Computed values

rev-vdW-DF2 run on lone chromium adatom on the graphene surface (remark: the same calculation in r2SCAN+rVV10 missed its lab check on barriers) finished: hopping diffusion barrier in the easiest direction = 0.006 eV
r2SCAN run on 4H polytype of SiC (P6₃mc) with sulfur substituted for 6.25% of its silicon atoms (3.0×10²¹ dopants per cm³), neutral impurity under periodic boundary conditions, cubic-like (k) site surrounded by 4 C, site-symmetry group m (Cs), cell held at the undoped r2SCAN lattice, without spin-orbit coupling (remark: not checked against measurements) finished: shift of the valence band edge on doping (aligned at the host's cores) = 0.015 eV, spectral weight kept by the valence band edge = 82 %, share of the valence band edge on S = 3.6 %, shift of the conduction band edge on doping (aligned at the host's cores) = -0.048 eV, spectral weight kept by the conduction band edge = 88 %, share of the conduction band edge on S = 10 %